Calculated properties

compound, symmetry, system, theory, remark, result, experiment
MnV3Nb2, "R-3m, rhombohedral", -, r²SCAN, -, Curie-Weiss temperature θCW -18 K, -
tetragonal PbClF(001)/SiC(110) (F-43m) interface, -, -, r2SCAN+rVV10 with HSE06 band edges, this method missed its lab check, electron barrier from SiC into PbClF 0.22 eV, -
AuCuPd2Mg4, "R-3m, rhombohedral", 197Au Mössbauer spectroscopy, r²SCAN, -, quadrupole splitting ΔEQ of Au -0.10 mm/s; EFG tensor eigenvalue Vzz for Au -0.94 ×10²¹ V/m²; η of the EFG at Au 0.00, -
Pt5Co, "P4/mmm, tetragonal", -, r2SCAN with spin–orbit coupling, -, Co orbital moment for magnetization along the c axis 0.081 μ_B; orbital moment of Co for a-axis magnetisation 0.048 μ_B, -
Sc2CoAgSn2, P3m1, -, r2SCAN with spin–orbit coupling, -, MCA constant 0.12 MJ/m³; E_MCA 0.087 meV per magnetic atom, -
Nb12IrIn3, Pmmm, -, r²SCAN, -, EFG tensor eigenvalue Vzz for Ir 2.68 ×10²¹ V/m²; η of the EFG at Ir 0.08; magnitude of the Ir quadrupole coupling constant 52.8 MHz; highest Ir NQR frequency 26.4 MHz, -
Zr2CoS4, "Cm, monoclinic", -, r²SCAN, -, Co root mean square displacement (1D RMSD) at 0 K 0.045 Å; Zr root mean square displacement (1D RMSD) at 0 K 0.038 Å; S root mean square displacement (1D RMSD) at 0 K 0.048 Å, -
IrGaMnO6, "C2/c, monoclinic", -, r2SCAN+U, -, EFG tensor eigenvalue Vzz for Ir 9.45 ×10²¹ V/m²; η of the EFG at Ir 0.92; magnitude of the Ir quadrupole coupling constant 186 MHz; highest Ir NQR frequency 105 MHz, -
Nb2Ca4O9, "P21/c, monoclinic", mobile electrons, r2SCAN with spin–orbit coupling, -, peak thermoelectric power factor per relaxation time at 300 K 12 ×10¹⁰ W/(m K² s); peak thermoelectric power factor per relaxation time at 600 K 20 ×10¹⁰ W/(m K² s); peak thermoelectric power factor per relaxation time at 900 K 22 ×10¹⁰ W/(m K² s), -
AgIrMg4, "C2/m, monoclinic", -, r²SCAN, -, EFG tensor eigenvalue Vzz for Ir 11.0 ×10²¹ V/m²; η of the EFG at Ir 0.69; magnitude of the Ir quadrupole coupling constant 217 MHz; highest Ir NQR frequency 117 MHz, -
NbFe2Pd, P4/mmm, -, r2SCAN with spin–orbit coupling, -, MCA constant 2.00 MJ/m³; E_MCA 0.34 meV per magnetic atom; μ₀H_K 8.3 T; κ (magnetic hardness) 2.63; theoretical maximum energy product 72 kJ/m³, -
Cs2PbHgO4, C2, -, r²SCAN, -, EFG tensor eigenvalue Vzz for Hg -53.6 ×10²¹ V/m²; η of the EFG at Hg 0.01; magnitude of the Hg quadrupole coupling constant 502 MHz; highest Hg NQR frequency 251 MHz, -
Mg4MnTe4Se, I-4, -, r2SCAN+rVV10, -, square root of the c-axis mean-square displacement (MSD) of Mg at 298 K 0.138 Å; Mg RMS displacement ⊥ c at 298 K 0.138 Å; square root of the c-axis mean-square displacement (MSD) of Mn at 298 K 0.140 Å; Mn RMS displacement ⊥ c at 298 K 0.137 Å; square root of the c-axis mean-square displacement (MSD) of Te at 298 K 0.128 Å; Te RMS displacement ⊥ c at 298 K 0.128 Å, -
Ca(N3)2, Fddd, at 300 K, r²SCAN, -, "κL,a 3.6 W m-1 K-1; κL along b 3.6 W m-1 K-1; phonon thermal conductivity parallel to c 2.2 W m-1 K-1", -
Ni(ClO4)2, R-3, at 300 K, r2SCAN+rVV10, -, percentage contribution of four-phonon processes to the scattering of heat-carrying phonons 8; tunnelling contribution as a percentage of thermal conductivity 7, -
BaCrO4, Pnma, on the r2SCAN structure, "G0W0@r2SCAN, plus r2SCAN's shift by spin-orbit coupling", -, theoretical electronic band gap 5.07 eV, band gap = 2.63 eV
Ti2La2O5Se2, "C2/m, monoclinic", -, r²SCAN, -, root-mean-square displacement of oxygen atoms along a at 298 K 0.091 Å; √⟨u_b²⟩ of O at 298 K 0.092 Å; square root of the c-axis mean-square displacement (MSD) of O at 298 K 0.087 Å; root-mean-square displacement of selenium atoms along a at 298 K 0.074 Å; √⟨u_b²⟩ of Se at 298 K 0.075 Å; square root of the c-axis mean-square displacement (MSD) of Se at 298 K 0.097 Å, -
Ir2NiSc, "P4/mmm, tetragonal", 193Ir Mössbauer spectroscopy, r²SCAN, -, quadrupole splitting ΔEQ of Ir 1.77 mm/s; EFG tensor eigenvalue Vzz for Ir 10.1 ×10²¹ V/m²; η of the EFG at Ir 0.92, -
CoSb3, Im-3, -, MS2, -, heat of formation -0.22 eV atom⁻¹, formation enthalpy = -67 kJ/mol (skutterudite)
zinc monoxide (ZnO), -, "Sn incorporated on the Zn sublattice, defect formation energy minimized over growth conditions", r2SCAN with HSE06 band edges, further charges may be stable, midgap formation energy -0.72 eV, -
Mn3Cr2Ti, "P4/mmm, tetragonal", -, r2SCAN with spin–orbit coupling, -, MCA constant -0.13 MJ/m³; E_MCA -0.014 meV per magnetic atom, -
Pt2YGeSi, "P4/nmm, tetragonal", -, r²SCAN, -, EFG tensor eigenvalue Vzz for Si -2.08 ×10²¹ V/m², -
AuPd2Sc5, "I4/mcm, tetragonal", 197Au Mössbauer spectroscopy, r²SCAN, -, quadrupole splitting ΔEQ of Au 1.27 mm/s; EFG tensor eigenvalue Vzz for Au 11.9 ×10²¹ V/m²; η of the EFG at Au 0.00, -
rhombohedral RbHoS2(0001)/trigonal SrMg2Bi2(0001) interface, -, -, r2SCAN+rVV10 with HSE06 band edges, 4f levels left out; this method missed its lab check, hole barrier from RbHoS2 into SrMg2Bi2 0.18 eV, -
CsPuIrO6, C2/m, -, r2SCAN+U, -, magnitude of the Ir quadrupole coupling constant 282 MHz; highest Ir NQR frequency 143 MHz, -
BiAgF4, "P4/mmm, tetragonal", "vanadium incorporated on the Bi sublattice, defect formation energy minimized over growth conditions", r2SCAN with HSE06 band edges, further charges may be stable, formation energy in the +2 charge state with the Fermi level at the valence band maximum -1.94 eV; formation energy in the +1 charge state with the Fermi level at the valence band maximum -0.78 eV; formation energy in the 0 charge state with the Fermi level at the valence band maximum 1.44 eV, -
orthorhombic Pd3S(001) on top of hcp Lu(10-10), -, -, r2SCAN+rVV10, the work of separation and contact potential missed their lab checks, ideal work of separation 4.32 J/m²; contact potential difference (CPD) 1.48 eV, -
MnPd4PtAs, P4/mmm, -, r2SCAN with spin–orbit coupling, -, MCA constant -1.14 MJ/m³; E_MCA -0.78 meV per magnetic atom, -
AuMnAg2Cl8, "P-1, triclinic", -, r2SCAN with spin–orbit coupling, -, μ_orb of Ag (spins ∥ [0.86 0.78 1]) 0.003 μ_B; μ_orb of Mn (spins ∥ [0.86 0.78 1]) -0.008 μ_B; μ_orb of Mn (spins ∥ [−0.64 1 −0.16]) 0.004 μ_B, -
HoCu3Fe4O12, Im-3, at 300 K, r2SCAN+U, -, ω at 50% κph accumulation (100 nm grains) 147 1/cm; ω at 90% κph accumulation (100 nm grains) 514 1/cm, -
rhombohedral barium cerium oxide, "R-3c, rhombohedral", mobile electrons, HSE06 with spin–orbit coupling, "The electrons are so heavy that they may hop rather than move in bands, which the calculation assumes", peak thermoelectric power factor per relaxation time at 300 K 16 ×10¹⁰ W/(m K² s); peak thermoelectric power factor per relaxation time at 600 K 16 ×10¹⁰ W/(m K² s); peak thermoelectric power factor per relaxation time at 900 K 13 ×10¹⁰ W/(m K² s), -
interface between W3Be and a-SiO2, -, -, r²SCAN, a learned potential made the glass, unrelaxed W_sep 1.589 J/m², -